Q: What does r²SCAN give for ScAg2Zn9 (R-3m)?
A: The G-modulus is 46.7 GPa, the Young's modulus is 121 GPa, the Poisson's ratio σ is 0.29, the density is 7.69 g/cm^3, the bulk modulus of elasticity is 96.3 GPa and the universal anisotropy index A^U is 0.33.

Q: What does r²SCAN give for Mn2Fe (Cm)?
A: The G-modulus is 69.0 GPa, the Young's modulus is 167 GPa, the Poisson's ratio σ is 0.21, the density is 7.08 g/cm^3, the bulk modulus of elasticity is 95.3 GPa and the universal anisotropy index A^U is 2.2.

Task: estimate the r²SCAN result for K2Na2Nd4Nb2O13 (C2/c).
Answer: G-modulus 44.8 GPa, Young's modulus 115 GPa, Poisson's ratio σ 0.28, density 5.13 g/cm^3, bulk modulus of elasticity 87.2 GPa and universal anisotropy index A^U 0.43

Task: estimate the r²SCAN result for Zr3Ni3PdAs4 (Pm).
Answer: G-modulus 61.4 GPa, Young's modulus 161 GPa, Poisson's ratio σ 0.31, density 7.71 g/cm^3, bulk modulus of elasticity 139 GPa and universal anisotropy index A^U 0.15